amorphous InGaZnO4 of low density (5.24 g/cm³), Zn atom (bonded to 4 O; 3.97 Å from the defect) at an O vacancy (charge 0; the missing O was bonded to 2 In and 1 Ga; nearest metals In at 1.7 Å, In at 1.8 Å, Ga at 2.2 Å, Ga at 2.9 Å and In at 3.4 Å) | r2SCAN (remark: not checked against measurements; a learned potential made the glass; with the core hole its sign may differ) | initial-state Zn 1s core-level shift (CLS) from the mean Zn binding energy in the defect-free film 0.10 eV | initial-state contribution to the Zn 1s binding energy shift, referenced to the same atom with no defect present -0.09 eV